Calculated properties

[r2SCAN molecular dynamics] HCl-modified Ge(100) (3.1 HCl nm⁻² added to the bare p(2×2) buckled-dimer surface), recoil ejection of GeCl from the surface, kick along the outward normal to the group GeCl as a whole, which has 3 Ge-Ge bonds to the surface and whose Ge lies 2.03 Å below the highest atom, 1.28 nm² cell at 0 K, one trajectory after a recoil of 6.964 eV: kinetic energy of GeCl along the surface normal at t = 161.39 fs = 0.99 eV, kinetic energy of GeCl along the surface normal at t = 200.99 fs = 0.78 eV, kinetic energy of GeCl along the surface normal at t = 247.19 fs = 0.64 eV
[HSE06] interstitial O near the interface of HfO2/SiO2 on Si0.75Ge0.25(001) strained to Si, 0.0 Å into the Si0.75Ge0.25 from interface 1, the upper (001) face of Si0.75Ge0.25 against SiO2, bonded to 2 Si at charge 0, bonded to 2 Si at charge -2 (remark: one site in one model; one charge is only metastable; its rebonding leaves an atom further out short of a bond; not converged with the cell's size; this method missed its lab check): ε(-1/-2) − E_VBM, Si0.75Ge0.25 = 1.01 eV, (-1/-2) charge transition level below the CBM of Si0.75Ge0.25 = -0.10 eV, trap energy ET − EV for the -1/-2 transition, with respect to the a-SiO2 valence band = 5.23 eV, (-1/-2) charge transition level below the CBM of amorphous SiO2 = 2.24 eV, trap energy ET − EV for the -1/-2 transition, with respect to the a-HfO2 valence band = 4.47 eV, (-1/-2) charge transition level below the CBM of amorphous HfO2 = 1.09 eV